Computed values

Task: estimate the HISS result for H_i in a-InGaZnO4 (quench rate 3 K/ps) (mean across sites) (remark: a learned potential made the glass; not checked against measurements; some of its traps are shallow in r2SCAN, and may ionise in a larger cell).
Answer: E_c − ε(-1/+1) -0.47 eV and E_C − ε(+1/-1) after any downhill hop in each charge state -0.45 eV